DFT results

At the DFT (PBEsol) level, PdSiTi in P-6m2 shows a phonon contribution to the basal-plane electrical resistivity at 300 K of 46.18 uOhm cm, a phonon resistivity ρ_ph parallel to c at T = 300 K of 15.27 uOhm cm, an electron-phonon coupling parameter of 0.279 and a conduction-electron mean free path at 300 K of 6.488 nm. At the DFT (r2SCAN) level, Ir3Ru in I4/mmm shows a phonon contribution to the basal-plane electrical resistivity at 300 K of 5.778 uOhm cm, a phonon resistivity ρ_ph parallel to c at T = 300 K of 6.013 uOhm cm, an electron-phonon coupling parameter of 0.472 and a conduction-electron mean free path at 300 K of 7.380 nm. According to DFT (r2SCAN), GaRhZn2 in P4/mmm has a phonon contribution to the basal-plane electrical resistivity at 300 K of 22.72 uOhm cm, a phonon resistivity ρ_ph parallel to c at T = 300 K of 20.66 uOhm cm, an electron-phonon coupling parameter of 0.884 and a conduction-electron mean free path at 300 K of 4.008 nm. At the DFT (r2SCAN) level, CNb2Sb in R-3m shows a phonon contribution to the basal-plane electrical resistivity at 300 K of 40.88 uOhm cm, a phonon resistivity ρ_ph parallel to c at T = 300 K of 65.76 uOhm cm, an electron-phonon coupling parameter of 1.031 and a conduction-electron mean free path at 300 K of 2.459 nm.